Simulation summary

1. Pt adatom defect in free-standing monolayer WSe₂ (2H phase): dielectric-dependent range-separated hybrid r²SCAN (remark: such values missed their lab check) acceptor level (-/0) above Ev 2.37 eV, acceptor level (-/0) below Ec 0.21 eV, position of the 0/-1 defect transition level relative to E_vac -3.40 eV
2. wurtzite AlN alloyed with In at 16.7% of the cation sites, unstressed, disorder represented by a single Al₄₀In₈N₄₈ quasirandom cell: DFT-LDA vL along c at constant D 9.46 km s⁻¹